Simulation summary

DFT-r2SCAN gives the Al-C pair (Al on Ru's site and interstitial C) in Ru (P63/mmc) (96-site supercell, 4.51 Å apart, sharing 1 host neighbour, C beside 6 Ru) (remark: not checked against measurements; the interaction reaches far, so further shells and periodic images may matter) an E_bind (> 0 attractive, < 0 repulsive) of 0.103 eV.